## H interstitial near the nitrided SiO₂/4H-SiC interface on the polar faces, nitrided SiO₂/4H-SiC(0001) interface 1 (Si face), 3.5 Å into the a-SiO₂, bound to 1 O in the +1 charge state and 1 Si in the -1 state
r²SCAN results
remark: one site in one model; a metastable level in HSE06; the same calculation in HSE06 missed its lab check
defect level (0/-1) above E_V of 4H-SiC: 1.17 eV